Simulation summary

We ran r2SCAN on the 121Sb Mössbauer resonance in Au4In3Sb (Pmm2) and found that its chemical isomer shift of antimony with respect to InSb is -2.53 mm/s, its quadrupolar coupling constant at the Sb nucleus is 2.16 mm/s, its Vzz(Sb) is -4.94 ×10²¹ V/m² and its electric field gradient asymmetry η at the antimony nucleus is 0.69. When the 121Sb Mössbauer resonance in Pd6CuSb2 (C2/m) is calculated with r2SCAN, the chemical isomer shift of antimony with respect to InSb is 1.83 mm/s, the quadrupolar coupling constant at the Sb nucleus is -2.13 mm/s, the Vzz(Sb) is 4.85 ×10²¹ V/m² and the electric field gradient asymmetry η at the antimony nucleus is 0.48. We ran r²SCAN+rVV10 on the 121Sb Mössbauer resonance in CsK3ZnSb2 (P6_3/mmc) and found that its chemical isomer shift of antimony with respect to InSb is 0.82 mm/s, its quadrupolar coupling constant at the Sb nucleus is -4.69 mm/s, its Vzz(Sb) is 10.7 ×10²¹ V/m² and its electric field gradient asymmetry η at the antimony nucleus is 0.00. We ran r2SCAN on the 121Sb Mössbauer spectrum of Au5Ga2Sb2 (P-1) and found that its chemical isomer shift of antimony with respect to InSb is -2.43 mm/s, its quadrupolar coupling constant at the Sb nucleus is 3.55 mm/s, its Vzz(Sb) is -8.10 ×10²¹ V/m² and its electric field gradient asymmetry η at the antimony nucleus is 0.57. We ran r2SCAN on the 121Sb Mössbauer spectrum of Sc3Cu3Sb4 (I-43d) and found that its chemical isomer shift of antimony with respect to InSb is 1.05 mm/s, its quadrupolar coupling constant at the Sb nucleus is 5.73 mm/s, its Vzz(Sb) is -13.1 ×10²¹ V/m² and its electric field gradient asymmetry η at the antimony nucleus is 0.00. When the 121Sb Mössbauer resonance in Li4Fe3Sb(PO4)4 (P1) is calculated with r2SCAN, the chemical isomer shift of antimony with respect to InSb is -7.13 mm/s, the quadrupolar coupling constant at the Sb nucleus is 22.25 mm/s, the Vzz(Sb) is -50.7 ×10²¹ V/m² and the electric field gradient asymmetry η at the antimony nucleus is 0.57. We ran r²SCAN+rVV10 on the 121Sb Mössbauer resonance in Rb2InSbI6 (R3) and found that its chemical isomer shift of antimony with respect to InSb is -7.87 mm/s, its quadrupolar coupling constant at the Sb nucleus is 0.08 mm/s, its Vzz(Sb) is -0.172 ×10²¹ V/m² and its electric field gradient asymmetry η at the antimony nucleus is 0.00. When the 121Sb Mössbauer resonance in Cu8Sb (I4/mmm) is calculated with r2SCAN, the chemical isomer shift of antimony with respect to InSb is 1.11 mm/s, the quadrupolar coupling constant at the Sb nucleus is 2.12 mm/s, the Vzz(Sb) is -4.84 ×10²¹ V/m² and the electric field gradient asymmetry η at the antimony nucleus is 0.00. We ran r2SCAN on the 121Sb Mössbauer resonance in SrPt2InSb (P2_1/m) and found that its chemical isomer shift of antimony with respect to InSb is 1.38 mm/s, its quadrupolar coupling constant at the Sb nucleus is -1.99 mm/s, its Vzz(Sb) is 4.54 ×10²¹ V/m² and its electric field gradient asymmetry η at the antimony nucleus is 0.19. We ran r2SCAN on the 121Sb Mössbauer resonance in Y2RhSbO7 (Imma) and found that its chemical isomer shift of antimony with respect to InSb is 7.44 mm/s, its quadrupolar coupling constant at the Sb nucleus is -5.18 mm/s, its Vzz(Sb) is 11.8 ×10²¹ V/m² and its electric field gradient asymmetry η at the antimony nucleus is 0.38. When the 121Sb Mössbauer resonance in Ca3LaSb3 (P2_13) is calculated with r²SCAN+rVV10, the chemical isomer shift of antimony with respect to InSb is 1.36 mm/s, the quadrupolar coupling constant at the Sb nucleus is -3.15 mm/s, the Vzz(Sb) is 7.18 ×10²¹ V/m² and the electric field gradient asymmetry η at the antimony nucleus is 0.86. When the 121Sb Mössbauer resonance in Hf2Pd2AlSb (I-42d) is calculated with r2SCAN, the chemical isomer shift of antimony with respect to InSb is 2.26 mm/s, the quadrupolar coupling constant at the Sb nucleus is -0.82 mm/s, the Vzz(Sb) is 1.87 ×10²¹ V/m² and the electric field gradient asymmetry η at the antimony nucleus is 0.00. When the 121Sb Mössbauer resonance in Cs2NaTlSb2 (Ibam) is calculated with r²SCAN+rVV10, the chemical isomer shift of antimony with respect to InSb is 0.08 mm/s, the quadrupolar coupling constant at the Sb nucleus is 12.50 mm/s, the Vzz(Sb) is -28.5 ×10²¹ V/m² and the electric field gradient asymmetry η at the antimony nucleus is 0.06. We ran r2SCAN on the 121Sb Mössbauer resonance in ordered RhSb0.5As0.5 (Pmn2_1) and found that its chemical isomer shift of antimony with respect to InSb is 1.01 mm/s, its quadrupolar coupling constant at the Sb nucleus is 6.37 mm/s, its Vzz(Sb) is -14.5 ×10²¹ V/m² and its electric field gradient asymmetry η at the antimony nucleus is 0.63. We ran r²SCAN+rVV10 on the 121Sb Mössbauer spectrum of Sb2AsTe (R-3m) and found that its chemical isomer shift of antimony with respect to InSb is -4.13 mm/s, its quadrupolar coupling constant at the Sb nucleus is -0.56 mm/s, its Vzz(Sb) is 1.28 ×10²¹ V/m² and its electric field gradient asymmetry η at the antimony nucleus is 0.00. We ran r2SCAN on the 121Sb Mössbauer resonance in Ba3Sb2O7 (I4/mmm) and found that its chemical isomer shift of antimony with respect to InSb is -2.68 mm/s, its quadrupolar coupling constant at the Sb nucleus is 3.11 mm/s, its Vzz(Sb) is -7.10 ×10²¹ V/m² and its electric field gradient asymmetry η at the antimony nucleus is 0.00. We ran r²SCAN+rVV10 on the 121Sb Mössbauer resonance in Ba8SrSb6 (R-3) and found that its chemical isomer shift of antimony with respect to InSb is 1.10 mm/s, its quadrupolar coupling constant at the Sb nucleus is -1.23 mm/s, its Vzz(Sb) is 2.80 ×10²¹ V/m² and its electric field gradient asymmetry η at the antimony nucleus is 0.23. When the 121Sb Mössbauer resonance in SrRhSbO6 (P312) is calculated with r2SCAN, the chemical isomer shift of antimony with respect to InSb is 7.04 mm/s, the quadrupolar coupling constant at the Sb nucleus is -2.17 mm/s, the Vzz(Sb) is 4.96 ×10²¹ V/m² and the electric field gradient asymmetry η at the antimony nucleus is 0.00. When the 121Sb Mössbauer spectrum of Ac4SbBr5 (C2/m) is calculated with r²SCAN+rVV10, the chemical isomer shift of antimony with respect to InSb is 1.39 mm/s, the quadrupolar coupling constant at the Sb nucleus is 2.53 mm/s, the Vzz(Sb) is -5.77 ×10²¹ V/m² and the electric field gradient asymmetry η at the antimony nucleus is 0.86. We ran r²SCAN+rVV10 on the 121Sb Mössbauer spectrum of La8Bi5Sb (I-4) and found that its chemical isomer shift of antimony with respect to InSb is 1.29 mm/s, its quadrupolar coupling constant at the Sb nucleus is -3.39 mm/s, its Vzz(Sb) is 7.74 ×10²¹ V/m² and its electric field gradient asymmetry η at the antimony nucleus is 0.00. We ran r2SCAN on the 121Sb Mössbauer resonance in CoSbS2 (R-3m) and found that its chemical isomer shift of antimony with respect to InSb is -5.13 mm/s, its quadrupolar coupling constant at the Sb nucleus is -10.13 mm/s, its Vzz(Sb) is 23.1 ×10²¹ V/m² and its electric field gradient asymmetry η at the antimony nucleus is 0.00. We ran r²SCAN+rVV10 on the 121Sb Mössbauer resonance in Cs2Au3Sb4 (Fmmm) and found that its chemical isomer shift of antimony with respect to InSb is -1.10 mm/s, its quadrupolar coupling constant at the Sb nucleus is -5.89 mm/s, its Vzz(Sb) is 13.4 ×10²¹ V/m² and its electric field gradient asymmetry η at the antimony nucleus is 0.33. When the 121Sb Mössbauer resonance in ordered Cs0.5Rb0.5ZnSb (P-3m1) is calculated with r²SCAN+rVV10, the chemical isomer shift of antimony with respect to InSb is 1.23 mm/s, the quadrupolar coupling constant at the Sb nucleus is 5.31 mm/s, the Vzz(Sb) is -12.1 ×10²¹ V/m² and the electric field gradient asymmetry η at the antimony nucleus is 0.00. When the 121Sb Mössbauer resonance in InSbSeS2 (P2_1/m) is calculated with r²SCAN+rVV10, the chemical isomer shift of antimony with respect to InSb is -6.45 mm/s, the quadrupolar coupling constant at the Sb nucleus is -8.77 mm/s, the Vzz(Sb) is 20.0 ×10²¹ V/m² and the electric field gradient asymmetry η at the antimony nucleus is 0.92. When the 121Sb Mössbauer spectrum of YbAuSb (P63mc) is calculated with r2SCAN, the chemical isomer shift of antimony with respect to InSb is 1.09 mm/s, the quadrupolar coupling constant at the Sb nucleus is 0.72 mm/s, the Vzz(Sb) is -1.65 ×10²¹ V/m² and the electric field gradient asymmetry η at the antimony nucleus is 0.00. We ran r²SCAN+rVV10 on the 121Sb Mössbauer resonance in CaGa2Sb2 (P6_3/mmc) and found that its chemical isomer shift of antimony with respect to InSb is 1.11 mm/s, its quadrupolar coupling constant at the Sb nucleus is 4.53 mm/s, its Vzz(Sb) is -10.3 ×10²¹ V/m² and its electric field gradient asymmetry η at the antimony nucleus is 0.00. We ran r2SCAN on the 121Sb Mössbauer resonance in MgZrNi2Sb2 (I-42d) and found that its chemical isomer shift of antimony with respect to InSb is 2.40 mm/s, its quadrupolar coupling constant at the Sb nucleus is 3.47 mm/s, its Vzz(Sb) is -7.92 ×10²¹ V/m² and its electric field gradient asymmetry η at the antimony nucleus is 0.78. We ran r2SCAN on the 121Sb Mössbauer spectrum of Pd5Sb (Cmmm) and found that its chemical isomer shift of antimony with respect to InSb is 1.19 mm/s, its quadrupolar coupling constant at the Sb nucleus is 1.71 mm/s, its Vzz(Sb) is -3.90 ×10²¹ V/m² and its electric field gradient asymmetry η at the antimony nucleus is 0.91. When the 121Sb Mössbauer resonance in KZnSbSe3 (P2_1/m) is calculated with r²SCAN+rVV10, the chemical isomer shift of antimony with respect to InSb is -7.25 mm/s, the quadrupolar coupling constant at the Sb nucleus is 5.97 mm/s, the Vzz(Sb) is -13.6 ×10²¹ V/m² and the electric field gradient asymmetry η at the antimony nucleus is 0.11. We ran r²SCAN+rVV10 on the 121Sb Mössbauer resonance in Ca2ZnBiSb (Cmc2_1) and found that its chemical isomer shift of antimony with respect to InSb is 1.18 mm/s, its quadrupolar coupling constant at the Sb nucleus is -6.50 mm/s, its Vzz(Sb) is 14.8 ×10²¹ V/m² and its electric field gradient asymmetry η at the antimony nucleus is 0.77. When the 121Sb Mössbauer spectrum of Li3DySb2 (P-3m1) is calculated with r2SCAN, the chemical isomer shift of antimony with respect to InSb is 1.75 mm/s, the quadrupolar coupling constant at the Sb nucleus is -0.28 mm/s, the Vzz(Sb) is 0.63 ×10²¹ V/m² and the electric field gradient asymmetry η at the antimony nucleus is 0.00. We ran r2SCAN on the 121Sb Mössbauer spectrum of Ca3Au2Sb (P-3m1) and found that its chemical isomer shift of antimony with respect to InSb is 0.84 mm/s, its quadrupolar coupling constant at the Sb nucleus is -1.88 mm/s, its Vzz(Sb) is 4.28 ×10²¹ V/m² and its electric field gradient asymmetry η at the antimony nucleus is 0.00.